First-principles data

SrAu6Ge2 [C2/m] by r²SCAN => real permittivity ε′ at 633 nm -8.1, imaginary dielectric function ε_2(633 nm) 19